Simulation summary

| formula | symmetry | system | method | remark | 300 K emission peak width (FWHM) for capture of a VBM hole by the -1 charge state [eV] |
|---|---|---|---|---|---|
| tetragonal MgGa2SnAs4 | I-42m, tetragonal | vacant Ga site | r²SCAN+rVV10 with HSE06 band edges | further charges may be stable | 0.28 |